Computed values

Formula  Symmetry  System  lab value  Method  Remark  Result
IrAlMo6  P-4m2, #115  2 + 2 superlattice  -  PBEsol  -  calculated band-gap energy 0.00 eV
ordered KCl0.5Br0.5  R-3m, #166  -  -  LDA  -  hole eff. mass (directional harmonic avg.) 1.374 m0
HgTlPt2Mg2Si2  P3m1, #156  2 + 2 superlattice  -  PBE  -  electronic density of states near the Fermi level (within about 0.4 eV) 0.348 states/eV per atom
HfMoN2  P-6m2  -  -  PBE  -  electronic density of states near the Fermi level (within about 0.4 eV) 0.571 states/eV per atom
Nb2SSeTe2  P3m1  -  -  LDA  doubtful: it includes the strain energy of another functional's geometry  formation energy -0.74 eV per atom
BiGaSb2Se6  P1, #1  2 + 2 superlattice  -  PBE  -  D_calc 5.294 g/cm³; avg. NN distance r_NN 2.578 Å; unit cell dimension a 6.645 Å; lattice parameter b 7.016 Å; lattice constant c 14.46 Å; average nearest-neighbor distance around Bi (CN = 3) 2.776 Å
YRhAs  I41md  -  -  LAK  -  electronic density of states near the Fermi level (within about 0.4 eV) 0.442 states/eV per atom
HfZrCN  Pm  2 + 2 superlattice  -  PBEsol  -  formation energy -1.50 eV per atom
HgCuLi2Sb2  P3m1, #156  4 + 4 superlattice  -  PBEsol  -  formation energy -0.28 eV per atom
Ti4Ag2LiCu  P4mm  1 + 1 superlattice  -  PBE  -  D_calc 5.926 g/cm³; avg. NN distance r_NN 2.759 Å; unit cell dimension a 2.896 Å; lattice constant c 15.96 Å; average nearest-neighbor distance around Cu (CN = 14) 2.934 Å; average nearest-neighbor distance around Li (CN = 14) 3.104 Å
MoVS2Te2  P3m1  -  -  PBE+D3(BJ)  -  electronic density of states near the Fermi level (within about 0.4 eV) 0.355 states/eV per atom; spin polarization ratio near the Fermi energy -28.54 %; largest local magnetic moment (spin contribution) 0.642 Bohr magnetons
ordered Hf0.5Zr0.5O2  I-4m2, #119  1 + 1 superlattice  -  PBEsol  -  calculated band-gap energy 4.03 eV
Sn4CuAgNiCo  Pm, #6  2 + 2 superlattice  -  PET-OMat-S (machine-learned potential)  -  formation energy -0.06 eV per atom
PtPdSe4  P2/m  -  -  PBE  -  electronic density of states near the Fermi level (within about 0.4 eV) 0.351 states/eV per atom
PtO2  -  two-dimensional structure, two layers, parallel, O over a deeper O  -  PBE+D3(BJ)  -  electron affinity (EA) 5.45 eV
Cd4AsPCl2  Pm, #6  1 + 1 superlattice  -  PBEsol  -  cell volume per atom 27.9 A^3/atom
ordered HfCo2Si0.5Ge0.5  P4/mmm, #123  1 + 1 superlattice  -  PBEsol  -  D_calc 11.22 g/cm³; avg. NN distance r_NN 2.489 Å; unit cell dimension a 2.824 Å; lattice constant c 12.87 Å; average nearest-neighbor distance around Si (CN = 8) 2.383 Å; average nearest-neighbor distance around Ge (CN = 8) 2.427 Å
CaCl2  Fm-3m, #225  -  CaCl2 (Pnnm): band gap 10.5 eV (single crystal, XPS and quantum yield)  HSE06  -  calculated band-gap energy 6.30 eV
RuMo2TiCN  Imm2, #44  1 + 1 superlattice  -  LAK  doubtful: it includes the strain energy of another functional's geometry  formation energy -0.29 eV per atom
ordered SnTe0.25Se0.25S1.5  C2, #5  1 + 1 superlattice  -  PBEsol  -  cell volume per atom 29.3 A^3/atom
WTiO4  P-421m, #113  2 + 2 superlattice  -  SevenNet-0 (machine-learned potential)  doubtful: it relaxed to a cell whose proportions differ from the given one's by over 8%  B_0 191 GPa
CoTe2  -  two-dimensional structure, two layers, turned 180°, Te over Co  -  r²SCAN  -  electronic density of states near the Fermi level (within about 0.2 eV) 0.514 states/eV per atom
ordered Mg0.25Cd0.75Se0.5S0.5  Cmm2, #35  1 + 1 superlattice  -  WC  -  electron effective mass m* 0.12 m0
AgAl  Pbcm, #57  2 + 2 superlattice  -  WC  -  electronic density of states near the Fermi level (within about 0.4 eV) 0.255 states/eV per atom
L12 Co3Nb  Pm-3m, #221  -  -  RPBE  -  cell volume per atom 12.3 A^3/atom
InTe  -  two-dimensional structure, two layers, parallel, Te over Te  -  HSE03  -  electron affinity (EA) 3.78 eV
ordered PtS0.5Te0.5  -  two-dimensional structure, two layers, parallel, S over Pt  -  LDA  doubtful  work function Φ 4.82 eV
ordered InAl0.5Ga0.5O3  R3, #146  1 + 1 superlattice  -  r2SCAN+D3(BJ)  -  electron effective mass m* 0.24 m0
InS  -  two-dimensional structure, two layers, turned 180°, S over S  -  PBE+D3(BJ)  -  electron affinity (EA) 4.68 eV
InTaSeS  Pmm2, #25  1 + 1 superlattice  -  revPBE  -  cell volume per atom 23.8 A^3/atom
ordered ZnS0.5Se0.5  P-4m2, #115  -  -  HSE06@PBE  -  calculated band-gap energy 2.51 eV
In4AlGaAs4Sb2  P3m1  2 + 2 superlattice  -  PET-MAD-S 1.6 (machine-learned potential)  -  cell volume per atom 28.7 A^3/atom